HSE06 run on Gd2NBi [#129] finished: density of states within about 0.2 eV of the Fermi level = 0.054 states/eV per atom, spin polarisation near the Fermi level = 83.11 %, largest spin moment on one atom = 6.990 μB
vdW-DF3-opt1 run on SrLa2Ni3Ag3 [P-62m] finished: density of states within about 0.2 eV of the Fermi level = 0.493 states/eV per atom
LAK run on YZr2N3 [I4/mmm] finished: density of states within about 0.2 eV of the Fermi level = 0.267 states/eV per atom
PBEsol run on TiNi (nitinol) [#166] (remark: doubtful: it relaxed to a cell whose proportions differ from the given one's by over 8%) finished: density of states within about 0.2 eV of the Fermi level = 1.196 states/eV per atom, mean Fermi velocity = 2.744 10⁵ m/s, energy relative to the P4/nmm structure = 211.7 meV/atom
LDA run on Cu2NiAl3 [P4/mmm], on the lattice of Ru2NiAl3 finished: density of states within about 0.2 eV of the Fermi level = 0.213 states/eV per atom
LDA run on IrScBaO6 [#149] finished: density of states within about 0.2 eV of the Fermi level = 0.756 states/eV per atom, spin polarisation near the Fermi level = 40.45 %, largest spin moment on one atom = 0.806 μB
r²SCAN run on Al3Cu4 [I4/mmm] finished: density of states within about 0.2 eV of the Fermi level = 0.184 states/eV per atom
MN15-L run on ZnAg3Y4 [#123], +2% biaxial strain in the (001) plane finished: density of states within about 0.2 eV of the Fermi level = 0.879 states/eV per atom